[LAK] Zr₄SiN₅ (R3̄m, No. 166) (remark: doubtful): density of electronic states g(E) within roughly 0.2 eV on either side of the Fermi level = 0.356 states/eV per atom